monoclinic Si2GeO6 [C2, No. 5] by HSE06@PBE -> calculated band gap Eg 6.5 eV
monoclinic hafnia [P2_1/c, No. 14], (001) facet, 7.9 Å film by PBE -> mean nearest-neighbour (NN) spacing 1.998 Å, slab thickness between the outermost nuclei 7.284 Å, min. internuclear distance 1.975 Å